Task: estimate the RPBE result for LiNbO$_3$ (R3c, no. 161) (LiNbO$_3$-type, (0001)[$\bar{1}$100] shear, other stress components relaxed) (remark: the structure may change to another form before the highest stress).
Answer: shear stress (true) at 14% applied shear strain 4.65 GPa, shear stress (true) at 15.8% applied shear strain 4.67 GPa, shear stress (true) at 17.5% applied shear strain 4.85 GPa, shear stress (true) at 21% applied shear strain 5.07 GPa, shear stress (true) at 22.8% applied shear strain 4.92 GPa and shear stress (true) at 24.5% applied shear strain 1.77 GPa

Q: What does r2SCAN give for an ordered alloy with Sb on 1 of 4 As sites in GaAs (F-43m) (neutral Ga4As3Sb cell of symmetry P-43m, in shear on (111) along [11-2], other stresses relaxed)?
A: The shear stress (true) at 1.4% applied shear strain is 0.50 GPa, the shear stress (true) at 3.5% applied shear strain is 1.19 GPa, the shear stress (true) at 7% applied shear strain is 2.25 GPa, the shear stress (true) at 10.5% applied shear strain is 3.15 GPa, the shear stress (true) at 14% applied shear strain is 3.89 GPa and the shear stress (true) at 17.5% applied shear strain is 4.46 GPa.